Formula & Space group & Method & Energy of mixing from TiSbTe and TiSbSe in the Immm structure [meV/atom] \\
\hline
Ti$_2$Sb$_2$TeSe & Imm2 & PET-MAD-S 1.6 (machine-learned potential) & 18.19 \\